Calculated properties

According to HISS, FeCo6Pd (Pmm2) has an electronic density of states near the Fermi level (within about 0.2 eV) of 0.206 states/eV per atom, a spin polarisation of the electronic states near the Fermi level of 2.16 % and a largest local magnetic moment (spin contribution) of 3.339 μ_B.
According to r²SCAN-L, Sr2Ir (Fm-3m, no. 225) has an electronic density of states near the Fermi level (within about 0.2 eV) of 0.917 states/eV per atom and a mean magnitude of the group velocity on the Fermi surface of 3.446 10⁵ m/s.
According to MS-B86bl, BaLaRu2O6 (P4/mmm, no. 123) (at the lattice parameters of BaLaFe2O6) (remark: doubtful: the cells may be in different spin or electronic states, so their differences needn't come from the stated change) has an electronic density of states near the Fermi level (within about 0.2 eV) of 0.785 states/eV per atom.
At the LDA level, Zr4C2NO (R-3m) shows an electronic density of states near the Fermi level (within about 0.2 eV) of 0.340 states/eV per atom.
According to PBEsol, Au4Pd4Ge (I4/mmm, no. 139) has an electronic density of states near the Fermi level (within about 0.2 eV) of 0.406 states/eV per atom, an isotropic shear modulus μ (Hill approximation) of 37.40 GPa, a polycrystalline Young's modulus (Hill) of 104.7 GPa, an elastic tensor component C11 of 273.2 GPa, an elastic tensor component C12 of 120.2 GPa and an elastic tensor component C13 of 149.2 GPa.
At the r²SCAN level, Mo4AuGeC2 (P-6m2) shows an electronic density of states near the Fermi level (within about 0.2 eV) of 0.532 states/eV per atom.
According to BEEF-vdW, HfTa2Se4 (C2/m, no. 12) has an electronic density of states near the Fermi level (within about 0.2 eV) of 0.561 states/eV per atom.
According to BLYP, Ca2Ni6SnC (R-3m) has an electronic density of states near the Fermi level (within about 0.2 eV) of 0.538 states/eV per atom.
At the r²SCAN level, HfNb2Si2C5 (P3m1, no. 156) shows an electronic density of states near the Fermi level (within about 0.2 eV) of 0.332 states/eV per atom.
At the r²SCAN level, Hf2IrSi2 (P4/mbm, no. 127) (+1.5% shear deformation between [100] and [001]) shows an electronic density of states near the Fermi level (within about 0.2 eV) of 0.376 states/eV per atom, a strain energy of 1.513 meV atom⁻¹ and a shear component of the stress tensor of 1.988 GPa.
According to HSE06, VCu8 (I4/mmm) (+1.5% uniaxial strain along [001]) (remark: not the ground state) has an electronic density of states near the Fermi level (within about 0.2 eV) of 0.277 states/eV per atom, a spin polarisation of the electronic states near the Fermi level of 2.63 % and a largest local magnetic moment (spin contribution) of 2.334 μ_B.
According to r²SCAN, PdNi3Si2 (P-6m2) has an electronic density of states near the Fermi level (within about 0.2 eV) of 0.552 states/eV per atom.
According to r²SCAN+rVV10, Zr2Ga3 (Cmcm) has an electronic density of states near the Fermi level (within about 0.2 eV) of 0.419 states/eV per atom.
According to HSE06, MoNiAg2Al6 (Amm2, no. 38) (at p = 6 GPa) has an electronic density of states near the Fermi level (within about 0.2 eV) of 0.189 states/eV per atom.
At the HSE12s level, ReFe2Si3 (Cmmm, no. 65) shows an electronic density of states near the Fermi level (within about 0.2 eV) of 0.295 states/eV per atom, a spin polarisation of the electronic states near the Fermi level of -2.60 % and a largest local magnetic moment (spin contribution) of 2.889 μ_B.
At the HSE06 level, ReAu3Cu (C2/c, no. 15) shows an electronic density of states near the Fermi level (within about 0.2 eV) of 0.260 states/eV per atom, a spin polarisation of the electronic states near the Fermi level of 25.93 % and a largest local magnetic moment (spin contribution) of 2.200 μ_B.